MgAlLuO4 [I4mm]; DFT (PBEsol); volume 10.6 Å3/atom
Hf2TaN3 [No. 8]; DFT (PBEsol); DOS within ~0.2 eV of EF 0.520 states/eV per atom